Simulation summary

r2SCANh predicts that CuAlPN₃ (space group Cc) has a computed E_gap of 3.21 eV.
GGA-PBE gives ZrSi₂N₄ (space group Imma) a total magnetic moment per atom of 0.00 μB per atom.
r2SCAN+rVV10 predicts that LiFeScS₃ (space group P6₃22) has a mass per unit volume of 3.36 g cm⁻³, an E_hull (compound itself excluded from the hull) of 55 meV atom⁻¹ and a cohesive energy of the solid of 4.81 eV/atom.
HSE gives potassium hydroxide (KOH) (space group R3m) a computed E_gap of 5.38 eV.